diamond cubic silicon, v_Si-B_Si pair, in the lowest form on its migration path / PBEsol (remark: a rival form or path lies close; the same calculation in r2SCAN missed its lab check) / lowest principal value of the elastic dipole (positive if it expands the crystal) (charge 0): -26.1 eV / middle principal value of the elastic dipole (positive if it expands the crystal) (charge 0): -13.3 eV / highest principal value of the elastic dipole (positive if it expands the crystal) (charge 0): -7.8 eV
amorphous SiO₂ with 4.1 OH per 100 Å² of surface, reaction [C4H9O3P]H* + MoO2Cl2 → [C4H9O3P]MoO2Cl* + HCl at a full inhibitor layer of butylphosphonic acid (bound by BuPO3H2 + OH* → PC4H10O3* + H2O; 3.4 per nm²), 1.45 nm² cell, gas at 10 Pa / transition-state theory on optB88-vdW//r²SCAN+rVV10 (remark: not checked against measurements; one patch of a glass that a learned potential made; the slab has a lower form; with estimated vibrations) / Arrhenius activation energy of the reaction from the adsorbed state (400 °C): 0.44 eV / log10 of the rate constant of the reaction from the adsorbed state in s⁻¹ (400 °C): 9.9 / log10 of the reaction probability per collision (400 °C): -1.4